First-principles data

## Mg3ZrCu8 in P3m1, Co substituting for Cu (site 1 of 4), 1 in 24
r²SCAN+rVV10 results
N(E) within ~0.4 eV of EF: 0.433 states/eV per atom
spin polarisation near the Fermi level: -4.06 %
net spin magnetisation per cell: 1.846 Bohr magnetons
maximum atom-resolved spin moment: 1.822 Bohr magnetons

## BaCu2Se2 in P-3m1, (11-20) surface, 10.4 Å film
LDA results
remark: doubtful: it includes the strain energy of another functional's geometry
specific surface energy: 0.41 J m⁻²

## VNiGa in P63/mmc, neutral antisite Ga on the Ni sublattice (Ga_Ni), cell size N_atoms = 36
HSE06 results
N(E) within ~0.4 eV of EF: 0.561 states/eV per atom

## Zr3NbN3 in Cmcm
WC results
remark: doubtful: it includes the strain energy of another functional's geometry
enthalpy of formation: -1.61 eV atom⁻¹

## CdSbO3 in R3
r2SCAN results
elastic tensor component C33: 141.9 GPa
elastic tensor component C44: 29.49 GPa
Poisson's ratio (Voigt–Reuss–Hill average): 0.445

## BaO2F in R3m
HSEsol results
remark: doubtful: the cells may be in different spin or electronic states, so their differences needn't come from the stated change
N(E) within ~0.4 eV of EF: 0.708 states/eV per atom

## Sc5Si2Sb in Fmmm
PBEsol results
N(E) within ~0.4 eV of EF: 1.216 states/eV per atom

## Sr2AgBi in Fm-3m, (110) surface, 14.0 Å film
r2SCAN results
work function: 2.95 eV

## CoAgCu in C2/m, (001) surface, 13.5 Å film
PBEsol+DMFT results
computed band-gap energy: 0.00 eV

## (010) MgRuGa2 surface in P21/c, 3.7-Å-thick slab
r2SCAN results
specific surface energy: 1.40 J m⁻²

## PtNi3Al4 in I4/mmm, neutral antisite Al on the Pt sublattice (Al_Pt), cell size N_atoms = 32
PBEsol results
N(E) within ~0.4 eV of EF: 0.369 states/eV per atom

## ordered Sn0.5Ge0.25Si0.25 in P63mc, In substitutional on Sn (In_Sn) (next to 1 Ge and 3 Sn), substitution level 1/16
r²SCAN+SOC results
remark: doubtful
N(E) within ~0.4 eV of EF: 0.169 states/eV per atom

## (11-20) MgPb4S2Se3 surface in R3m, 8.3-Å-thick slab
vdW-DF2 results
remark: doubtful: the cells may differ in a second way, such as a distortion that only some of them made, so their differences needn't come from the stated change
conduction band minimum below the vacuum level: 3.37 eV

## Nb2CuZn3 in P63/mmc
r²SCAN+rVV10 results
enthalpy of formation: -0.17 eV atom⁻¹

## Sr2Pd3AlSi4 in P-4m2
TM results
N(E) within ~0.4 eV of EF: 0.378 states/eV per atom

## α-tungsten, substitutional Al atom (Al_W), substitution level 1/32
r2SCAN results
lattice constant a: 3.165 Å
doped-site bond distance d_avg, averaged over the 8 nearest neighbours: 2.767 Å
per-atom volume change ΔV/V0: -0.303 %

## ZrRuFeSn in F-43m, (110) surface, 11.1 Å film
vdW-DF-cx results
remark: doubtful: it includes the strain energy of another functional's geometry
specific surface energy: 2.32 J m⁻²

## NaMo6Se8 in R-3, neutral Mo vacancy, 30-atom cell
LDA results
N(E) within ~0.4 eV of EF: 0.514 states/eV per atom

## Al8AsP3Sb4 in R-3m
PET-MAD-S 1.6 (machine-learned potential) results
elastic-constant Debye temperature TD: 348.3 K

## (100) ordered Zr0.5Ti0.5O2 surface in P-421m, 4.7-Å-thick slab
PBEsol results
specific surface energy: 0.93 J m⁻²

## Hf4RhCu in P4/mmm
r²SCAN+SOC results
remark: doubtful: it includes the strain energy of another functional's geometry
enthalpy of formation: -0.40 eV atom⁻¹

## TiNb2C2 in C2/c, Si substitutional on C (Si_C), substitution level 1/12
HSE06 results
N(E) within ~0.4 eV of EF: 0.431 states/eV per atom

## PdNb2S2Se4 in C2/m, free-standing 2D crystal, 2 layers thick
rVV10 results
N(E) within ~0.2 eV of EF: 0.183 states/eV per atom

## SrFeSn3 in Fmm2
PBEsol results
volume per atom: 24.3 A^3/atom